Simulation summary

## bare Mo(110) surface relative to amorphous TiO2 with 4.1 OH nm⁻², initial uptake of bis(tert-butylimido)bis(dimethylamido)molybdenum with no inhibitor, precursor partial pressure 10 Pa
transition-state theory on r²SCAN+rVV10 (no better than guessing on published processes) results
remark: this method missed its lab check on sticking probabilities; first steps on ideal surfaces, not a film's selectivity; one patch of a glass that a learned potential made; this approach missed its lab check on selectivity; uptake on Mo(110) may be too high
log10 of the uptake rate ratio of Mo(110) to TiO2 at 150 °C: 0.0
log10 of the uptake rate ratio of Mo(110) to TiO2 at 250 °C: 0.0
log10 of the uptake rate ratio of Mo(110) to TiO2 at 350 °C: 0.1